Compound, Case, Functional, d_min(H-Mo) at the H solute [Å], d_min(H-Si) at the H solute [Å], Bader charge of the hydrogen solute [e], Voronoi volume of the H solute [Å³]
(114)[1-10] symmetric tilt GB of C11b MoSi2 with an interstitial H solute, "lowest-energy site, one solute atom per 0.81 nm²", r²SCAN, 1.81, 2.10, -0.33, 9.6